DFT results

MgZn2O3 (space group Cc), -4.5% uniaxial strain along [001] by DFT (PBEsol) => average electron effective mass 0.24 m_0
PbZrO₂Se (space group P4/mmm, no. 123), pressure: 10 GPa by DFT (PBE) (remark: doubtful: the cell may not be fully relaxed) => average electron effective mass 0.12 m_0